formula  system  theory  remark  result
reaction AlH(dmap)* → Al(dmap)* + H* on Cu(111)  dmap: 1-dimethylamino-2-propoxide  harmonic transition-state theory on rev-vdW-DF2  this method missed its lab check on barriers  log10 of the forward rate coefficient in s⁻¹ at 200 °C 13.0; log10 of the forward rate coefficient in s⁻¹ at 300 °C 13.0; log10 of the forward rate coefficient in s⁻¹ at 400 °C 13.1; log10 of the reverse rate constant in s⁻¹ at 300 °C, per site at unit coverages 11.7
hydroxylated α-Al2O3(0001) with 15.3 bridging OH/nm²  reaction O-AlMe2* + O3 → O-AlMe(CH2-OOOH)* (oxidant's insertion; following O-H* + AlMe3 → O-AlMe2* + CH4; the grafted Al is bonded to one O and one OH of the surface), surface cell area 1.37 nm²  transition-state theory on rev-vdW-DF2//r2SCAN+rVV10  not checked against measurements; a higher saddle may lie on the way; one determinant describes ozone poorly  lg(r/s⁻¹) per free surface site, gas → TS, 1 Torr, 200 °C 1.5; lg(r/s⁻¹) per free surface site, gas → TS, 1 Torr, 300 °C 1.7; lg(r/s⁻¹) per free surface site, gas → TS, 1 Torr, 400 °C 1.9
dissociative ionization of gaseous ReF2 into ReF + F⁺ + 2 e⁻ by electron impact  -  B2GP-PLYP-D3(BJ)//ωB97X-D3(BJ)  not checked against measurements; a ground state's spin is unsure  Eth (thermochemical, 0 K) 22.66 eV
amorphous InGaZnO4 (a-InGaZnO4)  In atom (bonded to 5 O; 3.91 Å from the defect) at interstitial H (charge -1; as H on metal; nearest metals Zn at 1.6 Å, In at 2.0 Å, Zn at 2.5 Å, Zn at 2.5 Å and Ga at 3.0 Å)  HSE06 on r2SCAN geometries  such values missed their lab check, which had only other elements; a learned potential made the glass; usually not the lowest form at this charge  nuclear quadrupole interaction constant C_Q(¹¹⁵In) 248 MHz